Calculated properties

ωB97M-V/SMD//B3LYP-D4 run on second intermediate in the aqueous cleavage of the Zr-O bond of Zr(OH)3-OZr(OH)3 (a cluster model of ZrO2) by HO2⁻ (keeping its O-O bond), 3 further explicit waters, etchant at 1 mol/L, a path on which the metal first binds the new group; at this point: with the bond whole and a new group other than water on the metal finished: Zr–O(leaving group) Wiberg bond index = 0.43